ωB97X-D3(BJ) gives the gas-phase proton-transfer reaction NiCl2 + PH3 → Ni(PH2)Cl + HCl a Ni-P distance (new bond in the first product) of 2.14 Å, a Ni-P Mayer bond order (new bond in the first product) of 1.20, a Hirshfeld charge on the Ni in the first product of 0.27 e, a H-Cl distance (new bond in the second product) of 1.28 Å and a H-Cl Mayer bond order (new bond in the second product) of 0.99.